Computed values

Formula	Symmetry	Case	Method	Result
Y2Ag3SbSe6	No. 12	121Sb Mössbauer spectrum	r²SCAN	isomer shift against InSb (Sb) -7.71 mm/s; quadrupole coupling (Sb) -1.08 mm/s; field gradient Vzz (Sb) 2.47 ×10²¹ V/m²; field gradient's asymmetry (Sb) 0.77
AuBiSb	P213	121Sb Mössbauer spectrum	r2SCAN+rVV10	isomer shift against InSb (Sb) -1.78 mm/s; quadrupole coupling (Sb) 1.69 mm/s; field gradient Vzz (Sb) -3.86 ×10²¹ V/m²; field gradient's asymmetry (Sb) 0.00
HoPtSb	F-43m	121Sb Mössbauer spectrum	r²SCAN	isomer shift against InSb (Sb) 1.59 mm/s; quadrupole coupling (Sb) 0.00 mm/s
Y6AuSb2	No. 189	121Sb Mössbauer spectrum	r2SCAN+rVV10	isomer shift against InSb (Sb) 1.76 mm/s; quadrupole coupling (Sb) 0.72 mm/s; field gradient Vzz (Sb) -1.65 ×10²¹ V/m²; field gradient's asymmetry (Sb) 0.00